DFT results

WC predicts that SiGe (P-3m1) (-1.5% uniaxial strain along [0001]) has a mean electron mass of 0.24 electron masses.